DFT-LDA run on Mg5RhCu (P4/mmm), on the lattice of Mg5RhAg finished: density of states within about 0.2 eV of the Fermi level = 0.424 states/eV per atom
r2SCAN meta-GGA run on BaNi3 (R-3m), under biaxial strain of +1.5% in the (0001) plane finished: density of states within about 0.2 eV of the Fermi level = 0.854 states/eV per atom, mean Fermi velocity = 3.046 10⁵ m/s, energy relative to the unstrained cell = 6.384 meV/atom, mean in-plane stress, positive in tension = 3.510 GPa
rev-vdW-DF2 run on Y4SeS2 (R-3m) finished: density of states within about 0.2 eV of the Fermi level = 0.536 states/eV per atom
HISS run on TiMo6Cr (Cmmm) finished: density of states within about 0.2 eV of the Fermi level = 0.364 states/eV per atom
DFT (PBEsol) run on Pd4Ag2ZnGa (P4/mmm) finished: density of states within about 0.2 eV of the Fermi level = 0.276 states/eV per atom, shear modulus (Hill average) = 55.66 GPa, Young's modulus (Hill average) = 149.7 GPa, elastic constant C11 = 226.6 GPa, elastic constant C12 = 111.0 GPa, elastic constant C13 = 144.1 GPa
DFT (PBEsol) run on VCo3B2 (P6/mmm) finished: density of states within about 0.2 eV of the Fermi level = 0.788 states/eV per atom
DFT-LDA run on PtAu (Pm-3m) finished: density of states within about 0.2 eV of the Fermi level = 0.732 states/eV per atom, mean Fermi velocity = 4.654 10⁵ m/s
DFT (PBEsol) run on Mn2Pt3Ni2 (R3m) finished: density of states within about 0.2 eV of the Fermi level = 1.400 states/eV per atom, spin polarisation near the Fermi level = -13.17 %, largest spin moment on one atom = 3.370 μB
DFT (PBEsol) run on NiSbSn (R-3m), -1.5% biaxial strain in the (0001) plane, other dimensions held finished: density of states within about 0.2 eV of the Fermi level = 0.511 states/eV per atom, energy relative to the unstrained cell = 5.969 meV/atom, mean in-plane stress, positive in tension = -3.206 GPa
r2SCAN-L run on Pt2CoNiAl6 (Pm) finished: density of states within about 0.2 eV of the Fermi level = 0.317 states/eV per atom
DFT-LDA run on LaMn2In2B (P4/mmm) finished: density of states within about 0.2 eV of the Fermi level = 0.820 states/eV per atom, spin polarisation near the Fermi level = 31.14 %, largest spin moment on one atom = 2.399 μB
DFT (PBEsol) run on Pd6CoAl2 (Fmmm), +2% biaxial strain in the (001) plane finished: density of states within about 0.2 eV of the Fermi level = 0.805 states/eV per atom, spin polarisation near the Fermi level = -59.05 %, largest spin moment on one atom = 1.751 μB, energy relative to the unstrained cell = 6.090 meV/atom, mean in-plane stress, positive in tension = 3.387 GPa